PtSe2, neutral Pt-on-Se antisite in a sheet, 36-atom cell / PBE / calculated widest DOS gap near the Fermi level E_F 1.365 eV / calculated energy separation between the highest filled and lowest empty states 1.365 eV
MoSeTe, sheet / PBE / calculated widest DOS gap near the Fermi level E_F 1.272 eV / calculated energy separation between the highest filled and lowest empty states 1.272 eV
zinc-blende SiGe [F-43m] / mBJ / calculated widest DOS gap near the Fermi level E_F 1.216 eV / calculated energy separation between the highest filled and lowest empty states 1.216 eV; vs measured: Si0.5Ge0.5 (alloy, amorphous): optical gap 1.45 eV (film, hydrogenated a-Si,Ge:H, about 50 at.% Ge, glow discharge, Tauc plot)
Ge₃Si₃N₈ [C2, No. 5], neutral Ge vacancy (site 1 of 2), periodic cell with 28 atoms / PBE0 (remark: doubtful) / calculated widest DOS gap near the Fermi level E_F 2.103 eV